Calculated properties

r2SCAN gives the (20-21) face of MgHfTaN3 (P6_3mc) a surface formation energy of 2.28 J/m².

r2SCAN predicts that the (100) face of GdMnNi2Cu2 (Imm2) has a surface formation energy of 1.69 J/m².

r2SCAN gives the (210) face of TiNiP (Pnma) (spin-unpolarized) a surface formation energy of 1.63 J/m².

r2SCAN gives the (11-24) surface of TaNbN2 (P-6) a surface formation energy of 2.62 J/m².

r2SCAN predicts that the (001) face of SmNiBN (P4/nmm) (spin-unpolarized) has a surface formation energy of 1.15 J/m².

r2SCAN gives the (011) face of La2MgO4 (Pbcm) a surface formation energy of 1.06 J/m².

r2SCAN+rVV10 predicts that the (010) face of InAs2Se6 (C2/c) has a surface formation energy of 0.20 J/m².

r2SCAN gives the (0001) face of BaSn2Sb2 (R-3m) a surface formation energy of 0.21 J/m².

r2SCAN gives the (100) face of Y2Au6Cd (Fmmm) a surface formation energy of 0.91 J/m².

r2SCAN predicts that the (0001) face of PbLaY3Ge3O13 (P6_3) has a surface formation energy of 0.93 J/m².

r2SCAN gives the (100) face of ZnSnO2 (P2_1/c) a surface formation energy of 0.06 J/m².

r2SCAN+rVV10 gives the (001) face of CuCdBS3 (Cc) a surface formation energy of 0.54 J/m².

r2SCAN gives the (101) face of MgTe2 (Pnnm) a surface formation energy of 0.24 J/m².

r2SCAN gives the (201) face of GaAlS3 (Cc) a surface formation energy of 0.52 J/m².

r2SCAN predicts that the (10-17) surface of MgTi4GeN4 (P63/mmc) has a surface formation energy of 2.15 J/m².

r2SCAN gives the (201) surface of BiInO3 (Pnma) (remark: may be polar) a surface formation energy of 0.91 J/m².